r2SCAN ΔSCF gives a Zn atom (neighbours O at 1.91, 1.99 and 2.03 Å; H at 1.69 Å; nearest metal In at 3.05 Å; 1.69 Å from the defect) at an O vacancy holding two H (charge +2; as one H on metal and a hydroxyl; the missing O was bonded to 1 In, 1 Ga and 2 Zn; nearest metals Ga at 1.8 Å, Zn at 2.1 Å, In at 2.3 Å, Zn at 2.5 Å and Zn at 3.3 Å) in a-InGaZnO4 (cooling rate 270 K/ps) (remark: not checked against measurements; a learned potential made the glass; without the cell's charged background, about 0.2 eV higher per unit of positive charge) a Zn 2p core-level shift (CLS) from the mean Zn binding energy in the pristine film of 0.31 eV.